PBEsol ΔSCF on r2SCAN+rVV10 geometries run on Si-terminated bare CoSi₂(111) surface (outermost trilayer Si-Co-Si), surface Si atom (bonded to 3 Co and 3 Si, and to O of the adsorbate; 0.1 Å below the adsorbate-free surface's top heavy atom) beside reacted HCOOH (split into OH (on Si) and CHO (on Co and Si)), adsorbate coverage of 0.91 per nm² (remark: its lab check passed, but had no case like this; other products may be lower) finished: core-level Si 2p3/2 binding energy (from the Fermi level, calibrated to one measured line) = 99.85 eV, core-level Si 2p3/2 binding-energy shift (relative to the substrate's own line) = 0.28 eV
PBEsol ΔSCF on r2SCAN+rVV10 geometries run on clean Si(100)-p(2×2) surface with asymmetric dimers, surface Si atom (bonded to 3 Si, and to Cl of the adsorbate; 0.3 Å below the adsorbate-free surface's top heavy atom; one of 2 alike) beside reacted ZrCl4 (split into Cl2Zr (on Si) and 2 × Cl (on Si)), adsorbate coverage of 0.85 per nm² (remark: its lab check passed, but had no case like this; other products may be lower) finished: core-level Si 2p3/2 binding energy (from the vacuum level of the adsorbate-free surface, calibrated to one measured line) = 105.10 eV, core-level Si 2p3/2 binding-energy shift (relative to the substrate's own line) = 0.76 eV
PBEsol ΔSCF on r2SCAN+rVV10 geometries run on amorphous SiO₂ surface at a coverage of 4.1 OH per nm², surface Si atom (bonded to 4 O, and to N of the adsorbate; 1.5 Å below the adsorbate-free surface's top heavy atom) beside intact adsorbed Al(NMe2)3, adsorbate coverage of 0.69 per nm² (remark: its lab check passed, but had no case like this; one small patch, and a learned potential made the glass; the surface is metastable, as it has a lower form; at best metastable, as a reacted form is lower) finished: core-level Si 2p3/2 binding energy (from the vacuum level of the adsorbate-free surface, calibrated to one measured line) = 108.38 eV, core-level Si 2p3/2 binding-energy shift (relative to the substrate's own line) = -0.21 eV
r2SCAN ΔSCF on r2SCAN+rVV10 geometries run on β-Si3N4(0001) with 6.0 F and 6.0 NH per nm², surface Si atom (bonded to 3 N, and to C of the adsorbate; 1.2 Å below the adsorbate-free surface's top heavy atom) beside reacted AlMe2(OiPr) (split into C4H10AlFO (with F from the slab, on F) and CH3 (on Si)), coverage 0.67 per nm² (remark: its lab check passed, but had no case like this; other products may be lower) finished: core-level Si 2p3/2 binding energy (from the vacuum level of the adsorbate-free surface, calibrated to one measured line) = 106.47 eV, core-level Si 2p3/2 binding-energy shift (relative to the substrate's own line) = -0.32 eV, initial-state part of the Si 2p3/2 shift (relative to the substrate's own line) = -0.51 eV, final-state (screening) part of the Si 2p3/2 shift (relative to the substrate's own line) = 0.19 eV
PBEsol ΔSCF on r2SCAN+rVV10 geometries run on bare Pnma-NiSi(010) (shortest cell edge along b), surface Si atom (bonded to 4 Ni and Si, and to O of the adsorbate; 0.1 Å above the adsorbate-free surface's top heavy atom) beside reacted N2O (split into N2 (on Ni) and O (on Si)), adsorbate coverage of 0.89 per nm² (remark: its lab check passed, but had no case like this; the thin slab distorts; the surface is metastable, as it has a lower form; other products may be lower) finished: core-level Si 2p3/2 binding energy (from the Fermi level, calibrated to one measured line) = 100.04 eV, core-level Si 2p3/2 binding-energy shift (relative to the substrate's own line) = 0.28 eV
RPBE ΔSCF on r2SCAN+rVV10 geometries run on bare Ru(0001), Si atom (bonded to 3 Ru of the surface) of the adsorbed product of the step SiH2* → SiH* + H* (earlier: SiH4 dissociates at its bond to H, then the fragment gives H to the face), coverage 0.99 per nm² (remark: its lab check passed, but had no case like this; one H had left the Si atom beforehand, which the equation doesn't show; the product may have lower forms) finished: core-level Si 2p3/2 binding energy (from the Fermi level, calibrated to one measured line) = 98.52 eV
PBEsol ΔSCF on r2SCAN+rVV10 geometries run on clean C54-TiSi₂(001) slab, surface Si atom (bonded to 4 Ti and 3 Si, and to Zn of the adsorbate; level with the adsorbate-free surface's top heavy atom; one of 2 alike) beside intact adsorbed ZnEt2, adsorbate coverage of 0.64 per nm² (remark: its lab check passed, but had no case like this; the thin slab distorts; the surface is metastable, as it has a lower form) finished: core-level Si 2p3/2 binding energy (from the Fermi level, calibrated to one measured line) = 99.18 eV, core-level Si 2p3/2 binding-energy shift (relative to the substrate's own line) = 0.02 eV